Within transition-state theory on optB88-vdW//r2SCAN+rVV10, the reaction Si-H* + Ru(EtCp)(dmpd) → Si-Ru(EtCp)* + Hdmpd (Ru(EtCp)(dmpd) = (2,4-dimethylpentadienyl)(ethylcyclopentadienyl)ruthenium) on silicon (100) surface, 2×1 dimer reconstruction, with one hydrogen atom on each dimer atom (surface cell area 1.18 nm², p = 10 Pa) (remark: r2SCAN+rVV10 missed its lab check on sticking probabilities; crowded by its periodic images) is found to have an Arrhenius Ea of the reaction from the adsorbed state at 250 °C of 1.45 eV, a decadic logarithm of the rate coefficient in s⁻¹ for reaction out of the adsorbed state at 250 °C of -0.7, a decadic logarithm of the reverse reaction rate constant, k in s⁻¹, at 250 °C of 1.5 and a decadic logarithm of the reaction probability per incident molecule at 250 °C of -11.1.

A Si atom (bonded to 4 O at 1.61 to 1.64 Å; 4.6 Å into the amorphous SiO2 from the interface) in a stack of SiO2 on 3C-SiC(001) was studied in r2SCAN ΔSCF on HSE06 geometries (remark: atoms' shifts narrowly missed their lab check; one small model of the interface; the frozen core made Si's shifts 12% too large in test molecules; includes this model's interface dipole), where its core-level Si 2p binding-energy shift (relative to the mean line inside the 3C-SiC) equals 2.55 eV.

the aqueous cleavage of the Sb-O bond of Sb(OH)2-OSb(OH)2 (a cluster model of the native oxide of a III-V compound of Sb) by F⁻ (extra explicit waters: 3, etchant: 1 M, mechanism: associative) was studied in LC-ωPBE-D3(BJ)/SMD//B3LYP-D4 (remark: this method missed its lab check), where its Gibbs energy change ΔG for forming the prereaction complex from the separated reactants at 25 °C equals 33.3 kJ mol⁻¹, its Gibbs energy of activation Δ‡G for TS1 measured from the isolated reactants (formation of the Sb-F bond, 25 °C) equals 34.0 kJ mol⁻¹, its ΔG of the first intermediate (adduct) vs. separated reactants at 25 °C equals 24.3 kJ mol⁻¹, its Gibbs free energy change from the isolated reactants to the second transition state (involving 2 H transfers) at 25 °C equals 68.1 kJ mol⁻¹, its ΔG(IM2) relative to isolated reactants (adduct, T = 25 °C) equals 63.0 kJ mol⁻¹ and its relative Gibbs energy of the third transition state (hydrogen transfer, 25 °C, separated reactants = 0) equals 64.3 kJ mol⁻¹.

the gas-phase reaction Ir(Me-amd)3 → Ir(Me-amd)2 + Me-amd (Me-amd: N,N'-dimethylacetamidinato) was studied in ωB97M-V//PBE0-D3(BJ) (remark: not checked against measurements), where its bond dissociation enthalpy (BDE) at 298 K equals 269.4 kJ mol⁻¹, its Gibbs free energy of reaction at 298 K and 1 bar equals 211 kJ mol⁻¹, its Gibbs free energy of reaction at 500 K and 1 bar equals 169 kJ mol⁻¹ and its Gibbs free energy of reaction at 700 K and 1 bar equals 126 kJ mol⁻¹.

Within r2SCAN+rVV10, an inhibitor layer of acetic acid (bound by AcOH + NH2* → C2H3O2* + NH3) on a-Si3N4 with 4.3 NH2/nm² and 4.3 NH/nm² (slab cell with a surface area of 1.16 nm²) (remark: this method missed its lab check on layers' densities and losses; one patch of a glass that a learned potential made; the slab has a lower form) is found to have a saturation coverage θ_sat (filled until no sites remain or further molecules gain over 0.6 eV less than the first) of 4.3 molecules per nm².

the reaction CH2CCHC(CH2)OH* → CH2CCHC(CH2)O* + H* on Sc/Si-terminated ScSi(010) (axes c < a < b) was studied in rev-vdW-DF2 (remark: not checked against measurements), where its ΔEr (each adsorbed species calculated separately) equals -1.14 eV.

Within r2SCAN, an O atom (bonded to 1 In and 2 Ga; 3.84 Å from the defect) at interstitial H (charge +1; as a hydroxyl; nearest metals In at 2.5 Å, Ga at 2.5 Å, In at 2.6 Å, Ga at 3.0 Å and Ga at 3.0 Å) in a-InGaZnO (In:Ga:Zn = 1:2:1) (remark: not checked against measurements; a learned potential made the glass; includes a lasting rearrangement of the glass; without the cell's charged background, about 0.2 eV higher per unit of positive charge; with the core hole its sign may differ) is found to have an initial-state ΔBE(O 1s) vs. the O mean in the defect-free film of -0.21 eV and an initial-state contribution to the O 1s binding energy shift, referenced to the same atom with no defect present of -0.04 eV.

gaseous BMe2(CF3) was studied in PBE0-D3(BJ), where its dipole moment equals 2.65 D, its ε_HOMO equals -9.21 eV, its computed HOMO-LUMO energy gap equals 7.80 eV, its zero-point vibrational energy (ZPVE) equals 238.8 kJ mol⁻¹, its standard-state entropy at 298 K equals 385 J/(mol K) and its harmonic frequency of the strongest IR band equals 1145 1/cm.

gaseous WF5(OiPr) (name: pentafluoro(isopropoxo)tungsten) was studied in PBE0-D3(BJ)//ωB97X-D3(BJ) (remark: not checked against measurements; the ion is at best metastable), where its adiabatic ionization energy equals 10.47 eV.

Within harmonic transition-state theory on RPBE//rev-vdW-DF2, the surface step AlH(N(CH3)3)* → AlH* + N(CH3)3* on the Al/Sc-terminated Al3Sc(111) surface is found to have a log10 of the forward rate constant in s⁻¹ at 200 °C of 9.7, a log10 of the forward rate constant in s⁻¹ at 300 °C of 10.4, a log10 of the forward rate constant in s⁻¹ at 400 °C of 10.8 and a log10 of the reverse rate constant in s⁻¹ at 300 °C, per site at unit coverages of 10.4.

Within ωB97M-V/SMD//B3LYP-D4, the Si–H bond-breaking reaction of Si(GeH3)2F–H, a cluster model for SiGe, with HF2⁻(aq) (extra explicit waters: 3, etchant: 1 M, mechanism: associative) (remark: this method missed its lab check) is found to have an E_elec(RC) rel. to isolated reactants of -40.2 kJ mol⁻¹, a relative electronic energy of the first intermediate (adduct, separated reactants = 0) of -48.0 kJ mol⁻¹, an electronic energy of the second transition state relative to the separated reactants (Si-F forms and H transfer) of -9.1 kJ/mol, an electronic energy of the second intermediate (adduct) relative to the isolated reactants of -24.8 kJ mol⁻¹, an electronic energy of the third transition state relative to the separated reactants (Si-H breaks and H transfer) of -0.3 kJ/mol and an electronic energy ΔE of the product complex referenced to the free reactants of -126.4 kJ mol⁻¹.

Lanthanum at the tungsten position (La(W)) in 2H-Se2W [P6_3/mmc, hexagonal] (chemical potentials referenced to the elemental phases) was studied in rev-vdW-DF2 with HSE06 band edges (remark: not checked against measurements), where its formation energy for EF in the middle of the band gap equals 0.80 eV and its stable charge state q at midgap EF equals -1 e.

an m-HfO2 (-111) slab in vacuum (P21/c, 6 cation layers) (bare, doped with 1 N for O and 1 F for O per 44 Å² cell, dopants in the second cation layer) was studied in r2SCAN+rVV10 (remark: not checked against measurements), where its shortest interatomic distance between F and N equals 2.52 Å and its average change in the vectors between bonded atoms far from any dopant equals 0.00 Å.

Within ωB97M-V//ωB97X-D3(BJ), gaseous MnO2Cl (name: chlorodioxomanganese) (remark: the singlet is spin-contaminated, so the true gap is probably about twice this; a ground state's spin is unsure) is found to have a relative electronic energy of the singlet (triplet = 0) of 0.30 eV.

Within optB88-vdW//rev-vdW-DF2, the reaction Si3H8* + Br* → SiH3SiH2SiH2* + HBr* on Si-terminated TaSi2(10-12) (remark: not checked against measurements) is found to have a ΔEr (each adsorbed species calculated separately) of 0.65 eV.

A surface O atom (bonded to H and Zr, and to C of the adsorbate; 0.7 Å above the adsorbate-free surface's top heavy atom) beside intact adsorbed acetylacetone (enol) on hydroxylated monoclinic ZrO2(-111), with 4.5 bridging OH per nm² (coverage 0.75 per nm²) was studied in HSE06 ΔSCF on r2SCAN+rVV10 geometries (remark: its lab check passed, but had no case like this; at best metastable, as a reacted form is lower; a bond of the surface opens), where its O 1s core ionization energy (relative to the vacuum level of the surface with no adsorbate, calibrated using one experimental peak) equals 537.44 eV and its O 1s BE shift from the substrate signal equals 2.80 eV.